Simulation summary

## Pd3Pt4Ge [I4/mmm, #139]
r²SCAN results
DOS(EF): 1.14 per eV per atom

## YRhIrGe2 [P4/nmm, #129]
r²SCAN results
absorption cross section per unit volume of a small sphere in water from 400 to 700 nm: 19 μm²/μm³
absorption cross section per unit volume of a small sphere in water from 700 to 1350 nm: 6.6 μm²/μm³

## Sr6IrZn2 [P2_1/c, #14]
r²SCAN results
nearest-neighbour Sr–Ir distance: 2.89 Å
nearest-neighbour Sr–Zn distance: 3.29 Å

## Ta4Fe7Ge6 [Im-3m, #229]
r²SCAN results
DOS(EF): 0.41 per eV per atom

## Pd2Cu2Zn3 [C2/m, #12]
r²SCAN results
elastic tensor component C11: 221 GPa
elastic tensor component C12: 134 GPa
elastic tensor component C13: 95.9 GPa
elastic tensor component C22: 208 GPa
elastic tensor component C23: 120 GPa
elastic tensor component C33: 218 GPa

## Ce9Ni26P12 [P-6m2, #187]
r²SCAN results
ρ × λ (worst axis): 128 ×10⁻¹⁶ Ω m²
charge-current spin polarization Pj: -1 %

## BaBe2CdH8 [P-3m1]
r²SCAN results
calculated band gap: 3.87 eV

## La3Mg3PdAu2 [P-62m, #189]
r²SCAN results
CIELAB lightness L*: 82
CIELAB red-green coordinate a*: -2
colour coordinate b*: 7
metric chroma C*ab: 7

## BaAg2AuBr8 [P-1, #2]
r2SCAN+rVV10 results
mean Bader basin volume V_Bader of Ag: 19.0 Å3
mean Bader basin volume V_Bader of Ba: 28.7 Å3
mean Bader basin volume V_Bader of Au: 23.9 Å3
mean Bader basin volume V_Bader of Br: 34.3 Å3

## Cu5InGe [P4/mmm, #123]
r²SCAN results
ΔEf: 0.07 eV atom⁻¹

## SrLa2Si6 [P6/mmm, #191]
r²SCAN results
ΔEf: -0.57 eV atom⁻¹

## ScHfZr2N4 [P2/m]
r²SCAN results
bulk modulus K: 255 GPa